hybrid DFT (HSE06) run on ordinary Si–Si bond with additional N in the vicinity of the interface of SiO2 with (001) silicon (model 2), 1.9 Å from interface 1 on the Si side (remark: one site in one model; its rebonding leaves an atom further out short of a bond) finished: net spin magnetic moment in charge state -1 = 0.00 Bohr magnetons, d(N–Si), shortest bond of the N atom, q = -1 = 1.714 angstrom, IAO charge of the N atom, charge state -1 = -1.08 e